DFT-PBEsol run on SiSe2 [P3121, #152] finished: calculated electronic band gap = 1.40 eV; vs experimental value: SiSe2 (phase not stated): band gap = 2.4 eV
GLLB-SC run on MgCdTe2 [R3m], +1.5% biaxial strain in the (0001) plane finished: calculated electronic band gap = 2.21 eV
HSEsol run on rutile TiO2, uniaxial strain ε = +1.2% along [001] finished: calculated electronic band gap = 3.24 eV; vs experimental value: unstrained TiO2 (rutile, P42/mnm): band gap = 3.0 eV (bulk)
DFT (LDA) run on MoW3S2Se6 [P3m1, #156], uniaxial strain ε = -3% along [1-100] finished: calculated electronic band gap = 0.60 eV
DFT-PBE run on iron gallium telluride (FeGa2Te4) [P-42m, #111], pressurized to 6 GPa finished: calculated electronic band gap = 0.00 eV
HSE06@PBE run on GeSe, sheet, +1.6% uniaxial strain in its plane, at right angles to a shortest lattice vector, other dimensions held finished: calculated electronic band gap = 2.89 eV
LDA (VWN) run on Ge2SSe, sheet, +1.2% biaxial strain in its plane finished: calculated electronic band gap = 1.16 eV
revPBE run on tantalum carbide (TaC) [P63/mmc, #194], initially wurtzite finished: calculated electronic band gap = 0.00 eV